At the r²SCAN level, chalcopyrite CdSiAs₂ (biaxial ε∥ = -1.5%, (100) plane) shows a mean electron mass of 0.08 electron masses.